DFT results

quaternary Heusler MnCoNiSn (F-43m) by r2SCAN+rVV10 → density of states within about 0.2 eV of the Fermi level 0.247 states/eV per atom, mean Fermi velocity 7.187 10⁵ m/s, spin polarisation near the Fermi level 25.10 %, largest spin moment on one atom 3.861 μB
MgTa2C (P63/mmc) by DFT (LDA) → density of states within about 0.2 eV of the Fermi level 0.373 states/eV per atom
In2Al3N4As (R3m, No. 160) by DFT-HSE06 → density of states within about 0.2 eV of the Fermi level 0.085 states/eV per atom
SnVS4 (R3m, No. 160) by r2SCAN+rVV10 → density of states within about 0.2 eV of the Fermi level 0.189 states/eV per atom, spin polarisation near the Fermi level 58.25 %, largest spin moment on one atom 1.160 μB
V2Pt3 (I4/mmm, No. 139) by DFT (LDA) → density of states within about 0.2 eV of the Fermi level 0.688 states/eV per atom
Ni2CuAl (I4/mmm, No. 139) by DFT (LDA) → density of states within about 0.2 eV of the Fermi level 0.314 states/eV per atom, mean Fermi velocity 6.941 10⁵ m/s
TiZnIn2 (P4/mmm, No. 123) by WC → density of states within about 0.2 eV of the Fermi level 0.355 states/eV per atom, Poisson's ratio (Hill average) 0.252, longitudinal speed of sound in a polycrystal 4.748 km/s, transverse speed of sound in a polycrystal 2.734 km/s, elastic Debye temperature 343.1 K
Cr2Ta2C3 (C2/m, No. 12), +1% biaxial strain in the (010) plane by DFT-HSE06 → density of states within about 0.2 eV of the Fermi level 0.268 states/eV per atom, energy relative to the unstrained cell 3.991 meV/atom, mean in-plane stress, positive in tension 5.841 GPa
WTaRu6 (P-6m2, No. 187) by DFT-HSE06 → density of states within about 0.2 eV of the Fermi level 0.923 states/eV per atom
MgZn8 (I4/mmm) by DFT-PBEsol → density of states within about 0.2 eV of the Fermi level 0.280 states/eV per atom
AlZrSiN (P63mc, No. 186), on the lattice of AlTiSiN by MS2 (remark: doubtful: the average over energy may be far from the value at the Fermi level itself, and can even change the other way) → density of states within about 0.2 eV of the Fermi level 0.519 states/eV per atom
Ni5In (C2/m, No. 12) by DFT-HSE06 (remark: doubtful: the cell isn't fully relaxed) → density of states within about 0.2 eV of the Fermi level 0.284 states/eV per atom, spin polarisation near the Fermi level -10.64 %, largest spin moment on one atom 0.933 μB
TiIr3 (Pm-3m, No. 221), on the lattice of TiNi3 by DFT-r2SCAN → density of states within about 0.2 eV of the Fermi level 0.449 states/eV per atom, mean Fermi velocity 6.844 10⁵ m/s, Drude plasma energy (mean over directions) 7.712 eV, resistivity times mean free path, ρλ (mean over directions) 6.522 10⁻¹⁶ Ω m²
TiSn2Se6 (R-3, No. 148) by r2SCAN+D3(BJ) (remark: doubtful: it relaxed to a cell whose proportions differ from the given one's by over 8%) → density of states within about 0.2 eV of the Fermi level 0.182 states/eV per atom, shear modulus (Hill average) 17.61 GPa, Young's modulus (Hill average) 44.69 GPa, elastic constant C11 101.4 GPa, elastic constant C12 31.91 GPa, elastic constant C13 16.41 GPa
ZrRuCuZn (Pmmm, No. 47) by DFT-r2SCAN → density of states within about 0.2 eV of the Fermi level 0.654 states/eV per atom, mean Fermi velocity 3.887 10⁵ m/s, Drude plasma energy (mean over directions) 4.782 eV, resistivity times mean free path, ρλ (mean over directions) 10.00 10⁻¹⁶ Ω m²
L12 NbCo3 by DFT (LDA) → density of states within about 0.2 eV of the Fermi level 1.037 states/eV per atom, mean Fermi velocity 2.607 10⁵ m/s
VCrB2 (Amm2, No. 38), at 2.5 GPa by DFT-PBEsol → density of states within about 0.2 eV of the Fermi level 0.542 states/eV per atom, mean Fermi velocity 3.557 10⁵ m/s
Y2In2S (R-3m, No. 166), +2% biaxial strain in the (0001) plane, other dimensions held by OFR2 → density of states within about 0.2 eV of the Fermi level 0.636 states/eV per atom
B4AlPSb4 (R3m, No. 160) by WC → density of states within about 0.2 eV of the Fermi level 0.161 states/eV per atom
WPtAgAl (F-43m, No. 216) by TM → density of states within about 0.2 eV of the Fermi level 1.196 states/eV per atom, mean Fermi velocity 1.900 10⁵ m/s
Bi2Te3-type In2Te3 (R-3m, No. 166), +1.5% uniaxial strain along [11-20] by optB88-vdW (remark: doubtful: the result may owe much to the strain of another method's geometry) → density of states within about 0.2 eV of the Fermi level 0.307 states/eV per atom
Ag2Zn3 (R-3m, No. 166) by DFT-HSE06 → density of states within about 0.2 eV of the Fermi level 0.199 states/eV per atom
CaAlNbIr2 (I-4m2, No. 119) by r2SCAN-L → density of states within about 0.2 eV of the Fermi level 0.802 states/eV per atom
La2RhGe (Amm2) by HISS → density of states within about 0.2 eV of the Fermi level 0.642 states/eV per atom, mean Fermi velocity 3.607 10⁵ m/s